Simulation summary

HSE06 (relaxed in HSE06) predicts that the N-for-O substitution in amorphous In-Ga oxide with 1 In to every 2 Ga (at an O site originally bonded to Ga at 1.85 Å, In at 2.12 Å, In at 2.19 Å, Ga at 2.21 Å, Fermi level at the conduction band minimum, against ½N2 and ½O2) (remark: a learned potential made the glass; not checked against measurements, and a related check on crystals missed; one site in one model) has a formation energy (charge +1) of 5.70 eV and a formation energy (charge -1) of 2.79 eV.
r2SCAN on r2SCAN+rVV10 geometries gives a surface Al atom (bonded to 6 Al, and to N of the adsorbate; 0.4 Å above the adsorbate-free surface's top heavy atom) beside intact adsorbed pyridine on Al(111) (clean surface) (areal coverage of 0.91 per square nanometer) a Bader charge of Al (ground state) of 0.60 e and a Bader charge of Al (with the core hole, counting its charge) of -0.60 e.
r2SCAN+rVV10//rev-vdW-DF2 predicts that *Ir(CH2CHCHCH2) → *Ir(CH2CHCCH2) + *H over Ir(111) (remark: the same calculation in rev-vdW-DF2 missed its lab check) has an activation barrier from the adsorbed reactant of 0.79 eV.
B3LYP-D4/C-PCM predicts that the aqueous cleavage of the Ge-Ge bond of GeH3-GeH3 (a cluster model of germanium) by OH⁻ (microsolvated by 3 additional H2O, c(etchant) = 1 mol/L, direct path without an adduct) (remark: this method missed its lab check; ωB97M-V's barriers for Ge and SiGe are far above those from measured etch rates) has a Gibbs energy rise at 25 °C (between the two points that set ωB97M-V's barrier) of 106.2 kJ/mol.
r2SCAN-D4//ωB97X-D3(BJ) gives the gas-phase dissociative ionization e⁻ + TeCl(SMe) → TeCl⁺ + SMe + 2 e⁻ (remark: not checked against measurements) a thermochemical threshold energy at 0 K of 10.99 eV.
DD-PBE0 predicts that amorphous InGaZnO4 (quenching rate = 3 K/ps) with one O atom replaced by Cl (O site originally coordinated by Ga (1.84 Å) and two In (2.06, 2.12 Å), E_F at the CBM, referenced to ½Cl2 and ½O2) (remark: a learned potential made the glass; not checked against measurements; one site in one model; the ion has left its site, so it's more like an interstitial near a neutral vacancy; includes a lasting rearrangement of the glass) has a formation energy (charge -1) of 3.34 eV.
rev-vdW-DF2 gives the band of the antisymmetric C-H stretch of CH3 bonded to N (mixed with the antisymmetric C-H stretch of CH3 bonded to Si; the higher in wavenumber of 2 such; 2 modes per cell) at the reacting site after the step O-H* + SiMe3(NMe2) → O-SiMe2(NMe2)* + CH4 on amorphous SiO2 surface carrying 4.1 × 10¹⁴ OH/cm² (A_cell = 1.5 nm²) (remark: not checked against measurements; one small patch, and a learned potential made the glass; the product may have lower forms) an infrared intensity (per cell, field normal to the surface) of 6.3 km/mol.
ωB97X-D3(BJ) gives the gas-phase silylation TS for SiH3I + SiH4 → Si2H6 + HI (on the singlet potential energy surface) a Si-I distance (breaking bond) of 3.07 Å, a Si-I Mayer bond order (breaking bond) of 0.35, a H-Si distance (breaking bond) of 1.73 Å, a H-Si Mayer bond order (breaking bond) of 0.34, a Si-Si distance (forming bond) of 2.55 Å and a Si-Si Mayer bond order (forming bond) of 0.53.
r²SCAN predicts that (O2)_i in amorphous In–Ga–Zn–O (In:Ga:Zn = 5:1:6) (at a site beside a void where it rests at charge 0 as a triplet O2 molecule, with O bonded to Zn at 2.41 Å, and O bonded to Zn at 2.44 Å, Zn at 2.47 Å) (remark: a learned potential made the glass; not checked against measurements, and a related check on crystals missed; one site in one model; in a larger cell the conduction band may take its electrons) has an effective correlation energy U of 0.36 eV.
ωB97M-V//ωB97X-D3(BJ) gives gaseous Sn(SiH3)3 (name: tris(silyl)tin) a Sn 5p share of the extra electron's orbital in the relaxed anion of 55 %, a Sn 5s share of the extra electron's orbital in the relaxed anion of 20 %, a H 1s share of the extra electron's orbital in the relaxed anion of 10 %, a Si 3p share of the extra electron's orbital in the relaxed anion of 10 % and a root-mean-square radius of the extra electron's orbital in the relaxed anion of 2.2 Å.
RPBE on r2SCAN+rVV10 geometries gives a lone Ni atom on free-standing trigonal-prismatic (1H) monolayer MoS2 with two O replacing the stacked S pair of one column (remark: not checked against measurements; assumes that the spin changes freely) a barrier to pass through the sheet from where it lands of 3.78 eV.
HSE06-D3(BJ)//r2SCAN+rVV10 gives the etch step (*Si)(*SiH)2SiH + HF(g) + H2O(g) → (*SiH)2SiHF + *SiH + H2O(g) (HF breaking the Si-Si back bond, with H2O as the proton's relay) on Si(110) with a single hydrogen atom chemisorbed on each first-layer silicon atom (1.25 nm² slab model) (remark: not checked against measurements) a co-adsorption energy of both molecules before reaction (negative if bound) of -0.65 eV, a reaction energy (from the separated reactants to the separated products) of -0.42 eV, a reaction energy (from the separated reactants to the separated products, at the best site found) of -0.50 eV, a reaction energy (from the separated reactants to the adsorbed products, before desorption) of -0.63 eV and a desorption energy of the gaseous product of 0.21 eV.
r²SCAN gives interstitial Ba in organosilicate glass (SiCOH) with a CH3/Si ratio of 2/3 (q = 0, ensemble mean over amorphous models, lowest-energy site in each) (remark: this method missed its lab check; the glass is a bond-switching model) a distance from Ba to its nearest atom of 2.42 Å.
HSE06 on r2SCAN+rVV10 geometries gives a freestanding (001)-oriented monoclinic Hf0.5Zr0.5O2 (P21/c) thin film with a thickness of 6 cation layers (Hf and Zr planes interleaved one by one, +3% applied biaxial strain, both faces bare) (remark: not checked against measurements; the k-mesh can miss a band edge) an ionisation energy (mean of both faces) of 7.81 eV, an electron affinity (mean of both faces) of 2.65 eV and a calculated band gap (counting any surface states) of 5.17 eV.
RPBE on rescaled r2SCAN geometries predicts that a free-standing 0.76 nm thick (110) film of Cu (space group Fm-3m) (6 atomic layers, with 5.5 Cl atoms/nm² adsorbed in an ordered layer on the top face) (remark: not checked against measurements) has an adsorption energy per Cl atom (against ½ Cl2, negative if bound, without zero-point energy) of -1.92 eV.
r2SCAN ΔSCF on r2SCAN+rVV10 geometries gives a surface Mo atom (bonded to O and 10 Mo, and to S of the adsorbate; 1.1 Å below the adsorbate-free surface's top heavy atom) beside intact adsorbed H2S on O(2×1)/Mo(110) with threefold-hollow adsorption at θ_O = 0.5 (areal coverage of 0.89 per square nanometer) (remark: at best metastable, as a reacted form is lower) a core-level Mo 3d5/2 binding energy (from the Fermi level, calibrated to one measured line) of 228.07 eV, a core-level Mo 3d5/2 binding-energy shift (relative to the substrate's own line) of 0.17 eV, an initial-state part of the Mo 3d5/2 shift (relative to the substrate's own line) of 0.32 eV and a final-state (screening) part of the Mo 3d5/2 shift (relative to the substrate's own line) of -0.15 eV.
rev-vdW-DF2 with spin-orbit coupling predicts that a stack of α-In2Se3 (fourfold side up), α-In2Se3 (fourfold side down) and α-In2Se3 (fourfold side down) (bottom to top) in AcBbA BcCaB CaAbC stacking (site letters run upward through the stack, cations lowercase and anions uppercase) (remark: not checked against measurements; rough, as the gap is nearly or fully closed) has a mean electrostatic potential at layer 2's atoms minus layer 1's (from the bottom) of 149.4 mV and a mean electrostatic potential at layer 3's atoms minus layer 2's (from the bottom) of -787.0 mV.
r2SCAN+rVV10 predicts that GaN (wurtzite), Li content 4.17% and Ti content 8.33% of cation sites (zero stress, one Ga42Ti4Li2N48 special quasirandom structure (SQS)) has a mean Bader charge of Ga of 1.66 e, a mean Bader charge of Ti of 2.05 e, a mean Bader charge of Li of 0.87 e and a mean Bader charge of N of -1.66 e.
RPBE//rev-vdW-DF2 predicts that SiI3 adsorbed on the Si-terminated C54 TiSi2(111) surface (remark: the same calculation in rev-vdW-DF2 missed its lab check) has a formation energy (against HI(g), SiH4(g) and H2(g)) of -2.04 eV.
rev-vdW-DF2 with HSE06 band edges gives interstitial Cr (Cr_i) in cubic scandium(III) oxide (each chemical potential set to the energy per atom of the pure element) (remark: a lower state may be missing; not checked against measurements) a formation energy with Fermi level in mid gap of 2.27 eV and a most stable charge with Fermi level in mid gap of 2 e.
HISS + transition-state theory with r2SCAN prefactors gives hydrogen interstitial (H_i) in a-In-Ga-Zn-O with In:Ga:Zn = 1:2:1 (independent structural model 5 with 171 atoms) (remark: a learned potential made the glass; the activation energy is too high, to judge by measurements) a log10 of the defect's diffusivity in cm²/s (at 100 °C, Fermi level at the conduction band minimum, with trapping at charge -1) of -24.7, a log10 of the defect's diffusivity in cm²/s (at 200 °C, Fermi level at the conduction band minimum, with trapping at charge -1) of -19.6, a log10 of the defect's diffusivity in cm²/s (at 300 °C, Fermi level at the conduction band minimum, with trapping at charge -1) of -16.3 and a log10 of the defect's diffusivity in cm²/s (at 400 °C, Fermi level at the conduction band minimum, with trapping at charge -1) of -14.0.
GGA-PBEsol gives Cu2CaSi2 (space group I4/mmm, tetragonal) (r²SCAN geometry) a product ρλ of resistivity and mean free path (constant mean free path, along a) of 14.0 ×10⁻¹⁶ Ω m², a product ρλ of resistivity and mean free path (constant mean free path, along c) of 9.64 ×10⁻¹⁶ Ω m² and a product ρλ of resistivity and mean free path (constant mean free path, from the conductivity's mean over directions) of 12.2 ×10⁻¹⁶ Ω m².
transition-state theory on optB88-vdW//r2SCAN+rVV10 (no better than guessing on published processes) predicts that the initial uptake of MoO2Cl2 after the inhibitor hexamethyldisilazane (100 Pa; a layer with a one-molecule gap in each cell wherever it stays) on clean Mo(110) vs. amorphous SiO2 with 4.1 OH/nm² (at 10 Pa precursor) (remark: r2SCAN+rVV10 missed its lab check on sticking probabilities; first steps on ideal surfaces, not a film's selectivity; one patch of a glass that a learned potential made; the reference surface relaxed to a lower form; the slab has a lower form; this approach missed its lab check on selectivity) has a log10 of the uptake rate on Mo(110) over that on SiO2 (250 °C) of 5.6.
r2SCAN+rVV10 gives the reaction MoCl5 → MoCl4* + Cl* at a full inhibitor layer of aniline (bound by aniline → C6H6N* + ½ H2; 1.9 per nm²), less one molecule per cell, on bare Ru(0001) slab (slab cell with a surface area of 1.57 nm²) (remark: an unconfirmed saddle; other bonds change too) a Bader charge of the reacting Ru atom at the transition state of 0.15 e, a Bader charge of the reacting Mo atom at the transition state of 1.23 e and a Bader charge of the reacting Cl atom at the transition state of -0.55 e.